DFT results

| crystal | symmetry | case | theory | remark | result |
|---|---|---|---|---|---|
| bare (110) face of molybdenum | - | inhibitor layer of phenylphosphonic acid (bound by PhPO3H2 → PC6H6O3* + ½ H2), supercell area 1.54 nm², surface density 0.7 molecules per nm² | r2SCAN+rVV10 | - | fraction of the surface covered by the molecules' van der Waals spheres 0.30; diameter of the widest opening 7.5 Å; mean height of the molecules' top atoms above the surface 4.6 Å |
| 3C-SiC (space group F-43m) doped with 1.8×10²¹ cm⁻³ N occupying 3.7% of the Si sites | - | periodically repeated neutral impurity with 3m point symmetry, at the pure host's r2SCAN lattice constants, SOC not included | r2SCAN meta-GGA | not checked against measurements | shift of the conduction band edge on doping (aligned at the host's cores) 0.139 eV; spectral weight kept by the conduction band edge 81 %; share of the conduction band edge on N 6.2 %; spin splitting of the conduction band edge (minority minus majority) -0.132 eV |
| α-quartz SiO2(0001) at a coverage of 9.7 F nm⁻² | - | etch step (*O)SiF3 + HF(g) → *OH + SiF4(g) (HF breaking the last Si-O back bond; once the site has reacted with 1 HF), simulation cell of 1.44 nm² | r2SCAN+rVV10 | one edge is a state of the slab's back | highest occupied level of the slab (before the step, relative to vacuum) -9.24 eV; lowest unoccupied level of the slab (before the step, relative to vacuum) -2.67 eV; highest occupied level of the slab (after the step, with any gaseous product gone, relative to vacuum) -8.91 eV |
| beta-gallium oxide | - | substitutional As on the Ga site, Ga_oct site, q = +2, 1×10²⁰ defects cm⁻³, without phonon-electron scattering, cell with b < c < a | PBEsol (partly with r2SCAN force constants) + T-matrix and Boltzmann transport | the same calculation in r2SCAN missed its lab check on dopants that give free carriers; the defect's scattering is probably a little low | lattice thermal conductivity at 300 K (along a) 11.9 W/(m K); lattice thermal conductivity at 300 K (along b) 19.5 W/(m K); lattice thermal conductivity at 300 K (perpendicular to a and b) 15.7 W/(m K) |
| the aqueous cleavage of the Ti-O bond of Ti(OH)2F-OTi(OH)3 (a cluster model of TiO2) by HF with H3O⁺ | - | 3 further explicit waters, etchant at 1 mol/L, its parts already together, a path on which the metal first binds the new group | PBE0-D3(BJ)/SMD//B3LYP-D4 | this method missed its lab check; includes the metal's uptake of water; the metal may hold too few waters; forms with a further bridge, which can be much lower, were left out | Gibbs energy of the reactant complex relative to the separated reactants (25 °C) -3.1 kJ/mol; Gibbs energy of the first intermediate relative to the separated reactants (with the bond whole and a new group other than water on the metal, 25 °C) -57.4 kJ/mol; Gibbs energy of the second transition state relative to the separated reactants (H transfer, 25 °C) -23.6 kJ/mol; Gibbs energy of the second intermediate relative to the separated reactants (with the bond whole and a new group other than water on the metal, 25 °C) -31.0 kJ/mol; Gibbs energy of the third transition state relative to the separated reactants (Ti-O breaks, 25 °C) -1.8 kJ/mol; Gibbs energy of the product complex relative to the separated reactants (25 °C) -20.4 kJ/mol |
| hydrogen-passivated (2×1) reconstruction of the silicon (001) surface, outside the reaction site | - | reaction Ge2H6(g) → Ge2H5* + H* (dissociative adsorption) at neighbouring atoms of two dimers in one row (bare Si and bare Si), A = 2.36 nm² per surface cell | r2SCAN+rVV10 | the saddle may be that of another motion | Ge-Si distance at the transition state (a bond that the reaction forms) 3.46 Å; H-Si distance at the transition state (a bond that the reaction forms) 1.71 Å; Ge-H distance at the transition state (a bond that the reaction breaks) 1.71 Å; lower bound on the transition state's imaginary frequency 31 cm-1 |
| 5-layer stack of WSe2 in AbA BcB CaC AcA BaB stacking | - | stacking listed bottom to top, anions in uppercase | rev-vdW-DF2 | not checked against measurements | valence band maximum relative to the vacuum above -5.053 eV; conduction band minimum relative to the vacuum above -4.007 eV |
| amorphous In-Ga-Zn oxide (In:Ga:Zn = 3:1:1) | - | In atom (bonded to 5 O at 2.09 to 2.30 Å), defect-free, quenched sample 3 | r2SCAN with semicore states | such values missed their lab check, which had only other elements; a learned potential made the glass | quadrupole coupling C_Q of ¹¹⁵In 147 MHz |
| barium | Im-3m, #229 | r²SCAN geometry | LAK + Boltzmann transport with a constant mean free path | not checked against measurements; the structure isn't fully relaxed | transverse orbital magnetoresistance Δρ/ρ (averaged over three axes, with field times mean free path at 100 T nm) 0.50 %; transverse orbital magnetoresistance Δρ/ρ (averaged over three axes, with field times mean free path at 1000 T nm) 28 %; longitudinal orbital magnetoresistance Δρ/ρ (averaged over three axes, with field times mean free path at 100 T nm) 0.33 %; longitudinal orbital magnetoresistance Δρ/ρ (averaged over three axes, with field times mean free path at 1000 T nm) 16 % |
| the gas-phase dissociation WF5(SMe) → WF5 + SMe | - | - | B2GP-PLYP-D3(BJ)//ωB97X-D3(BJ) | not checked against measurements | bond dissociation energy at 0 K 2.49 eV |
| Hf single atom on pristine 1T-phase SnS2 monolayer, free-standing | - | - | r2SCAN+rVV10 | this method missed its lab check; may not be converged | binding energy (at its deepest site, against the free atom, positive if bound) 9.10 eV; energy relative to the free atom (at the transition state for passing through) -5.17 eV; energy relative to bulk Hf (at its deepest site) -2.41 eV; energy relative to bulk Hf (at the transition state for passing through) 1.52 eV |
| the reaction CH3CHCH* → CH3CCH* + H* on Cu(111) | - | - | optB88-vdW//rev-vdW-DF2 | the same calculation in rev-vdW-DF2 missed its lab check | activation barrier from the adsorbed reactant 1.01 eV |
| HfZrO4 | Pc | Au migration by the interstitial mechanism, an ordered alloy, path: the lowest for long-range travel along one line, charge +3 | HSE06 hybrid DFT | depends on the cell's size; a rival form or path lies close; not checked against measurements | lowest principal value of the saddle's elastic dipole less the ground state's orientation average (positive if it expands the crystal) -17.9 eV; middle principal value of the saddle's elastic dipole less the ground state's orientation average (positive if it expands the crystal) -2.3 eV; highest principal value of the saddle's elastic dipole less the ground state's orientation average (positive if it expands the crystal) 11.0 eV |
| Sc–ligand bond breaking in Sc(CH3C(CH2)CH3)Cl2* to produce ScCl2* + CH3C(CH2)CH3* on the Al/Sc-terminated Al3Sc(111) slab | - | - | RPBE//rev-vdW-DF2 | this method puts whole depositions too far uphill | reaction energy (each species adsorbed separately) 0.33 eV |
| Rh2Si | Pnma | r2SCAN structure, axes b < a < c | HSE06 hybrid DFT | - | product ρλ of resistivity and mean free path (constant mean free path, along a) 18.3 ×10⁻¹⁶ Ω m²; product ρλ of resistivity and mean free path (constant mean free path, along b) 17.5 ×10⁻¹⁶ Ω m²; product ρλ of resistivity and mean free path (constant mean free path, along c) 13.4 ×10⁻¹⁶ Ω m²; product ρλ of resistivity and mean free path (constant mean free path, from the conductivity's mean over directions) 16.1 ×10⁻¹⁶ Ω m² |
| polar orthorhombic (Pca21) ZrO2 | - | (101) film at +1% biaxial strain, single domain, axis 1 the long one and 3 along the polarization as counted from fluorite | r2SCAN meta-GGA | not checked against measurements | piezoelectric constant d33,f of a clamped film (along its normal) -3.80 pm/V |